Simulation summary

- Ca5MgGa2 (space group Fmmm), neutral Ga vacancy, 32-atom cell: r2SCAN+rVV10+SOC density of states within about 0.4 eV of the Fermi energy 0.823 states/eV per atom